Compound & Symmetry & Functional & Remark & Bulk modulus B [GPa] \\
\hline
tetragonal Mn4Pd4Ge & I4/mmm & DFT (PBEsol) & not the ground state & 144 \\
Ca2MnI6 & P-31m & DFT (LDA) & - & 20 \\
rhombohedral InGa2AlO6 & R-3 & PET-OMat-S+D3(BJ) (machine-learned potential) & - & 172 \\
hexagonal CaRhAs & P-6m2 & DFT (PBEsol) & - & 84 \\